Computed values

| compound | space group | case | theory | remark | result | experiment |
|---|---|---|---|---|---|---|
| CaLaPtCu | P3m1 | - | vdW-DF-C09 | - | density of electronic states g(E) within roughly 0.2 eV on either side of the Fermi level 0.631 states/eV per atom; Fermi velocity averaged over the Fermi surface 3.588 10⁵ m/s | - |
| LaMg2Zn2 | C2/m | - | WC | - | density of electronic states g(E) within roughly 0.2 eV on either side of the Fermi level 0.636 states/eV per atom; isotropically averaged Drude plasma energy 4.108 eV; orientation-averaged ρλ product 16.23 10⁻¹⁶ Ω m² | - |
| PtNi2Si4 | R-3m | at 6 GPa | DFT-HSE06 | - | density of electronic states g(E) within roughly 0.2 eV on either side of the Fermi level 0.205 states/eV per atom | - |
| NiCu<sub>2</sub> | P-3m1 | - | DFT-HSE06 | - | density of electronic states g(E) within roughly 0.2 eV on either side of the Fermi level 0.405 states/eV per atom; Fermi velocity averaged over the Fermi surface 6.950 10⁵ m/s | - |
| cubic AuSr3N | #221 | - | rev-vdW-DF2 | - | density of electronic states g(E) within roughly 0.2 eV on either side of the Fermi level 0.534 states/eV per atom | - |
| ScPdCuGe<sub>2</sub> | I-4m2 | -1.2% biaxial strain in the (001) plane | optB86b-vdW | - | density of electronic states g(E) within roughly 0.2 eV on either side of the Fermi level 0.378 states/eV per atom; total energy per atom referenced to zero strain 2.071 meV per atom; mean in-plane stress σ<sub>∥</sub> (positive = tensile) -1.733 GPa | - |
| AuB | I4/mmm | on the lattice of PtB | DFT-HSE06 | - | density of electronic states g(E) within roughly 0.2 eV on either side of the Fermi level 0.316 states/eV per atom; Fermi velocity averaged over the Fermi surface 8.887 10⁵ m/s | - |
| tetragonal BiZn4CsAs2 | #123 | - | DFT-r2SCAN | - | density of electronic states g(E) within roughly 0.2 eV on either side of the Fermi level 0.070 states/eV per atom | - |
| CaAu<sub>4</sub>P<sub>2</sub> | R-3m | - | DFT-HSE06 | - | density of electronic states g(E) within roughly 0.2 eV on either side of the Fermi level 0.111 states/eV per atom | - |
| IrPdO<sub>4</sub> | Cmmm | +2.25% biaxial strain in the (001) plane, other dimensions held | DFT-PBEsol | - | density of electronic states g(E) within roughly 0.2 eV on either side of the Fermi level 0.714 states/eV per atom; spin polarization ratio near the Fermi energy 9.73 %; maximum atom-resolved spin moment 0.241 μ_B | - |
| FePd<sub>3</sub> | I4/mmm | - | DFT-r2SCAN | - | density of electronic states g(E) within roughly 0.2 eV on either side of the Fermi level 0.517 states/eV per atom; Fermi velocity averaged over the Fermi surface 3.891 10⁵ m/s; spin polarization ratio near the Fermi energy -41.69 %; maximum atom-resolved spin moment 3.538 μ_B | FePd3 (Cu3Au (L1_2) type, ordered, Pm-3m): ordered moment 3 μB (for Fe, extrapolated to 0 K, neutron diffraction and magnetization) |
| Zr<sub>2</sub>RuN<sub>3</sub> | P-3m1 | - | DFT-HSE06 | - | density of electronic states g(E) within roughly 0.2 eV on either side of the Fermi level 0.291 states/eV per atom | - |
| NbPt<sub>2</sub>S<sub>2</sub>Se<sub>4</sub> | P3m1 | - | vdW-DF2 | - | density of electronic states g(E) within roughly 0.2 eV on either side of the Fermi level 0.324 states/eV per atom | - |
| BaRh2As | R-3m | on the lattice of BaRh2Sb | DFT-r2SCAN | - | density of electronic states g(E) within roughly 0.2 eV on either side of the Fermi level 0.380 states/eV per atom; Fermi velocity averaged over the Fermi surface 4.171 10⁵ m/s; isotropically averaged Drude plasma energy 3.108 eV; ab-plane unscreened plasma frequency 3.772 eV; intraband plasma energy for polarisation parallel to the c axis 0.726 eV; orientation-averaged ρλ product 28.56 10⁻¹⁶ Ω m² | - |
| TaTi<sub>2</sub>Ru | P4/mmm | on the lattice of ZrTi2Ru | rev-vdW-DF2 | - | density of electronic states g(E) within roughly 0.2 eV on either side of the Fermi level 0.937 states/eV per atom; Fermi velocity averaged over the Fermi surface 3.569 10⁵ m/s | - |
| Sn<sub>3</sub>S<sub>2</sub>Se<sub>2</sub>Te<sub>2</sub> | P3m1 | - | HSE06+D3(BJ) | - | density of electronic states g(E) within roughly 0.2 eV on either side of the Fermi level 0.108 states/eV per atom | - |
| WAu<sub>6</sub>Sn | P4/mmm | - | DFT-PBEsol | - | density of electronic states g(E) within roughly 0.2 eV on either side of the Fermi level 0.775 states/eV per atom; Voigt–Reuss–Hill shear modulus 18.77 GPa; E<sub>VRH</sub> 54.14 GPa; C11 187.7 GPa; C12 138.7 GPa; C13 150.0 GPa | - |
| ZrSn<sub>2</sub>Se<sub>4</sub>Te<sub>2</sub> | P3m1 | +1.5% biaxial strain in the (0001) plane, other dimensions held | DFT (LDA) | - | density of electronic states g(E) within roughly 0.2 eV on either side of the Fermi level 0.180 states/eV per atom; total energy per atom referenced to zero strain 4.400 meV per atom; mean in-plane stress σ<sub>∥</sub> (positive = tensile) 1.730 GPa | - |
| V<sub>3</sub>W<sub>2</sub> | I4/mmm | - | DFT-HSE06 | - | density of electronic states g(E) within roughly 0.2 eV on either side of the Fermi level 0.886 states/eV per atom | - |
| VIr | I41/amd | on the lattice of TaIr | DFT-HSE06 | - | density of electronic states g(E) within roughly 0.2 eV on either side of the Fermi level 0.576 states/eV per atom; Fermi velocity averaged over the Fermi surface 3.832 10⁵ m/s | - |
| CrCu<sub>5</sub> | P4/mmm | on the lattice of CrNi5 | DFT-PBEsol | - | density of electronic states g(E) within roughly 0.2 eV on either side of the Fermi level 0.489 states/eV per atom | - |
| ordered ZrTiGe<sub>0.5</sub>Si<sub>0.5</sub> | P4mm | +2% biaxial strain in the (001) plane, other dimensions held | rVV10 | - | density of electronic states g(E) within roughly 0.2 eV on either side of the Fermi level 0.934 states/eV per atom; total energy per atom referenced to zero strain 12.54 meV per atom; mean in-plane stress σ<sub>∥</sub> (positive = tensile) 5.352 GPa | - |
| hcp Ca | - | - | OFR2 | doubtful | density of electronic states g(E) within roughly 0.2 eV on either side of the Fermi level 1.203 states/eV per atom | - |
| MoN | P63/mmc | +1.2% biaxial strain in the (11-20) plane | DFT-HSE06 | - | density of electronic states g(E) within roughly 0.2 eV on either side of the Fermi level 0.285 states/eV per atom; total energy per atom referenced to zero strain 7.463 meV per atom; mean in-plane stress σ<sub>∥</sub> (positive = tensile) 10.00 GPa | - |
| Pd<sub>5</sub>Ni | P4/mmm | - | r²SCAN+SOC | - | density of electronic states g(E) within roughly 0.2 eV on either side of the Fermi level 1.170 states/eV per atom; maximum atom-resolved spin moment 1.040 μ_B; largest magnitude of the atomic orbital moment μ<sub>L</sub> 0.071 μ_B | - |
| Er<sub>2</sub>PdAg | P4/mmm | - | DFT-r2SCAN | - | density of electronic states g(E) within roughly 0.2 eV on either side of the Fermi level 2.105 states/eV per atom; spin polarization ratio near the Fermi energy -69.99 %; maximum atom-resolved spin moment 2.832 μ_B | - |
| Zr2S2SeTe | P3m1 | +1.5% biaxial strain in the (0001) plane, other dimensions held | rVV10 | - | density of electronic states g(E) within roughly 0.2 eV on either side of the Fermi level 0.285 states/eV per atom; total energy per atom referenced to zero strain 3.988 meV per atom; mean in-plane stress σ<sub>∥</sub> (positive = tensile) 1.589 GPa | - |
| V2O3 | Immm | - | optB86b-vdW+U | - | density of electronic states g(E) within roughly 0.2 eV on either side of the Fermi level 0.462 states/eV per atom | - |
| Sn2GePb5 | Pm | - | DFT-r2SCAN | - | density of electronic states g(E) within roughly 0.2 eV on either side of the Fermi level 0.181 states/eV per atom | - |
| YPd<sub>5</sub>Ge | P4/mmm | - | r²SCAN+rVV10 | - | density of electronic states g(E) within roughly 0.2 eV on either side of the Fermi level 0.146 states/eV per atom | - |
| SrTiSb | I4/mmm | +1% biaxial strain in the (110) plane, other dimensions held | OFR2 | - | density of electronic states g(E) within roughly 0.2 eV on either side of the Fermi level 1.003 states/eV per atom; total energy per atom referenced to zero strain 1.569 meV per atom; mean in-plane stress σ<sub>∥</sub> (positive = tensile) 1.075 GPa | - |
| V<sub>4</sub>C | I4<sub>1</sub>/amd | - | vdW-DF3-opt2 | - | density of electronic states g(E) within roughly 0.2 eV on either side of the Fermi level 0.705 states/eV per atom | - |